r²SCAN+rVV10 run on polar orthorhombic (Pca21) ZrO2 with Sc on 6.25% of the cation sites and compensating vacancies on 1.56% of the O sites, stress-free, one quasi-random Zr30Sc2O63 cell finished: mean Sc charge state from Bader partitioning, positive for electron loss = 2.12 e, mean Zr charge state from Bader partitioning, positive for electron loss = 2.69 e, mean O charge state from Bader partitioning, positive for electron loss = -1.35 e
PBE0-D3(BJ)//ωB97X-D3(BJ) run on Br atom elimination from SiF₂Br₂ upon gas-phase electron capture to leave the SiF₂Br⁻ anion (remark: not checked against measurements) finished: reaction threshold energy from thermochemistry at 0 K = 1.36 eV
harmonic transition-state theory on r²SCAN+rVV10//rev-vdW-DF2 run on surface reaction Hf(NH₃)Cl₂_ads → HfCl₂_ads + NH₃_ads at the Hf/N-terminated (100) surface of HfN (remark: the same calculation in rev-vdW-DF2 missed its lab check on barriers; the program warned about an electronic state) finished: log10 k_fwd (s⁻¹) at 200 °C = 3.5, log10 k_fwd (s⁻¹) at 300 °C = 5.1, log10 k_fwd (s⁻¹) at 400 °C = 6.3, base-10 logarithm of the per-site reverse rate constant in s⁻¹ at 300 °C and unit coverages = 5.2
HSE06 (partly with r²SCAN force constants) + T-matrix and Boltzmann transport run on 4H-SiC (P63mc), Ba on Si's site, 4H polytype, quasi-cubic (k) Si site, charge -2, no free-carrier scattering, 1e20 defects/cm³, averaged over directions (remark: the same calculation in r2SCAN missed its lab check on dopants that give free carriers; the defect's scattering is probably a little low; from a small supercell, whose images affect the defect strongly) finished: κph at T = 200 K = 172 W/mK, κph at T = 400 K = 105 W/mK, κph at T = 600 K = 80.1 W/mK
B3LYP-D4/C-PCM run on third transition state in the aqueous cleavage of the Si-Si bond of SiH2(OH)-Si(GeH3)3 (a cluster model of SiGe) by F⁻, 3 further explicit waters, etchant at 1 mol/L, associative path; at this point: H transfer finished: r(Si–Si_leaving) = 4.094 Å, magnitude of the imaginary wavenumber = 1006 cm⁻¹
harmonic transition-state theory on RPBE//rev-vdW-DF2 run on the reaction CCN* → CN* + C* on Si-terminated tetragonal WSi2(112) finished: log10 k_fwd (s⁻¹) at 200 °C = -4.0, log10 k_fwd (s⁻¹) at 300 °C = -0.9, log10 k_fwd (s⁻¹) at 400 °C = 1.3
DD-r²SCAN run on wurtzite GaN (P63mc), interstitial Mo, net spin 3 μB at charge +3 and 2 μB at charge +2 (remark: from an extrapolated curve; such barriers missed their lab check, and real ones can be far lower) finished: classical barrier for electron capture at charge state +3 (configuration-coordinate diagram) = 0.57 eV
r²SCAN+rVV10 run on C substituting for Se in free-standing monolayer 1T-HfSe₂ (remark: depends on the cell's size; one charge is never the lowest in HSE06 (negative U); such values missed their lab check) finished: trap level Et − Ev (0/-) = 0.21 eV, trap depth Ec − Et (0/-) = 0.75 eV, vacuum-referenced (0/-1) charge transition level = -5.69 eV
HSE06 hybrid DFT run on interstitial H in amorphous In-Ga-Zn oxide (In:Ga:Zn = 3:1:1), 168-atom sample no. 6 (remark: a learned potential made the glass; not checked against measurements; the RPA puts such levels lower in energy) finished: level depth EC − ε(+1/-1) with each charge at its own most stable site (charge -1 limited to the hydride form) = -1.19 eV, energy separation EC − ET for the +1/-1 transition between the lowest-energy sites of the two charge states = -0.65 eV
r2SCAN meta-GGA run on amorphous In-Ga-Zn oxide (In:Ga:Zn = 1:3:6), Ga atom (bonded to 4 O; 3.88 Å from the defect) at interstitial H (charge -1; as H on metal; nearest metals Zn at 1.6 Å, Zn at 1.7 Å, Zn at 2.7 Å, Zn at 3.0 Å and Zn at 3.0 Å) (remark: not checked against measurements; a learned potential made the glass; usually not the lowest form at this charge; without the cell's charged background, about 0.2 eV higher per unit of positive charge; with the core hole its sign may differ) finished: Ga 1s binding energy shift in the initial-state approximation, relative to the Ga mean in the pristine film = -0.41 eV, initial-state Ga 1s core-level binding energy shift relative to the same atom in the defect-free structure = -0.18 eV
r2SCAN meta-GGA run on amorphous In-Ga-Sn oxide (In:Ga:Sn = 4:1:1) (remark: a learned potential made the glass; not checked against measurements; this method's gaps are too narrow, to judge by measurements on In-Ga-Zn oxides; larger cells give narrower gaps) finished: theoretical band gap with tail states = 1.18 eV
a collision-limit estimate on ωB97M-V//PBE0-D3(BJ) with Lindemann falloff run on gas-phase reaction Al(N(CH3)2)3 → Al(CH3NCH2)(N(CH3)2)2 + H (remark: not checked against measurements) finished: log₁₀ kub (s⁻¹), upper bound at T = 300 °C and p(N₂) = 100 Pa = -16.2
ωB97M-V//ωB97X-D3(BJ) run on the gas-phase dissociation WF5(OiPr)⁺ → WF5⁺ + OiPr (remark: not checked against measurements; the ion is at best metastable) finished: dissociation energy D_0 = 2.48 eV
r²SCAN-D4//ωB97X-D3(BJ) run on the gas-phase dissociative ionization e⁻ + Al(EtCp)Me → AlMe + EtCp⁺ + 2 e⁻ (remark: not checked against measurements; a ground state's spin is unsure) finished: reaction threshold energy from thermochemistry at 0 K = 9.91 eV
CCSD(T)//ωB97X-D3(BJ) run on the gas-phase dissociative electron attachment e⁻ + GeH2F2 → GeH2F⁻ + F (remark: not checked against measurements) finished: reaction threshold energy from thermochemistry at 0 K = 3.58 eV
ωB97M-V/SMD//B3LYP-D4 run on the third transition state in the aqueous cleavage of the Si-O bond of Si(OPO(OH)2)(OSiH3)2-OSiH3 (a cluster model of SiO2) by HF with H3O⁺, 3 further explicit waters, etchant at 1 mol/L, its parts already together, associative path; at this point: Si-O breaks finished: Si-O WBO (bond to leaving group) = 0.26, intrinsic atomic orbital partial charge on the central silicon atom = 1.95 e, IAO charge q(O) of the leaving atom = -0.84 e
HSE06 hybrid DFT run on Cu2ScAl (Fm-3m), r2SCAN structure finished: G/A (ballistic) across (001) = 0.530 ×10¹⁵ S/m², G/A (ballistic) across (110) = 0.553 ×10¹⁵ S/m², G/A (ballistic) across (111) = 0.589 ×10¹⁵ S/m²
RPBE run on khatyrkite (copper dialuminide), Mn_Cu defect (remark: not checked against measurements) finished: defect relaxation volume = 0.4 Å³, local magnetic moment on the solute atom = 2.1 μ_B, change in total magnetic moment due to the defect = 2.5 μ_B, formation energy sensitivity to equibiaxial tensile strain in the (001) plane, ∂E_form/∂ε = -23 meV/%, slope of defect formation energy vs. axial tensile strain, uniaxial stress in the [100] direction = -7 meV/%
r2SCAN meta-GGA run on amorphous oxide of In and Zn in the atomic ratio 1:1, In atom (bonded to 5 O; 3.91 Å from the defect) at an O vacancy holding one H (charge +1; as H on metal; the missing O was bonded to 4 In; nearest metals In at 2.1 Å, In at 2.2 Å, In at 2.2 Å, In at 2.4 Å and Zn at 3.5 Å) (remark: such values missed their lab check, which had only other elements; a learned potential made the glass) finished: ¹¹⁵In C_Q = 210 MHz, η (EFG) = 0.23
HSE06 + Boltzmann transport with a constant mean free path run on silver(I,III) oxide (AgO) (P4₂/mmc), r2SCAN-optimized geometry (remark: the same calculation in r2SCAN missed its lab check) finished: 1/(e·abs(mean RH)) at 295 K = 3.81 ×10²² cm⁻³, Hall mobility at 295 K divided by the mean free path in nm = 0.830 cm²/(V s)
r²SCAN+rVV10 on r²SCAN geometries run on copper (Cu) (Fm3̄m), (111) cleavage with Pd replacing Cu atoms at the fracture plane, Pd areal density 4.52 nm⁻², i.e. 1 per 4 in-plane primitive cells, uncharged cell, interlayer spacing 2.06 Å at the cut (remark: not checked against measurements) finished: W_sep(with Pd) − W_sep(pure) per Pd atom for rigid cleavage = -0.10 eV, maximum traction under rigid separation (estimated at the r2SCAN peak-traction opening) = 23.6 GPa, relative change in cohesive strength vs. the pure crystal (estimated at the r2SCAN peak-stress separation) = -1.8 %
rev-vdW-DF2//r²SCAN+rVV10 run on H-covered Si(100)-(2×1) at 1 ML (one H per dimer atom), reaction Si-H* + SiMe3(NC4H8) → Si-SiMe3* + pyrrolidine (ligand exchange on a hydrogen-ended surface), slab model with a 1.18 nm² lateral cell (remark: not checked against measurements) finished: Ea from the adsorbed state = 1.15 eV, saddle-point energy relative to the separated reactants = 0.63 eV, barrier for the back reaction of the adsorbed products = 0.89 eV, overall activation energy, largest rise from any state to a later one, with desorption included = 1.15 eV
ωB97M-V//ωB97X-D3(BJ) run on gas-phase dissociation nBuNH2 → NH2CH2CH2 + C2H5, parent molecule: butylamine (remark: not checked against measurements) finished: bond dissociation energy at 0 K = 3.72 eV
rev-vdW-DF2 run on the reaction Mo(NH)F4* → Mo(NH)F3* + F* on Mo/N-terminated β-Mo2N(001) (remark: this method puts whole depositions too far uphill) finished: energy change of the surface reaction, each species adsorbed on its own = -0.39 eV